zinc-blende GaAs [F-43m], Ga on As's site next to a vacancy of As, charge 0, spin 1/2, about C1 symmetry / PBEsol on HSE06 geometries / sum of As atomic spin populations: 0.41 electrons / sum of Ga atomic spin populations: 0.59 electrons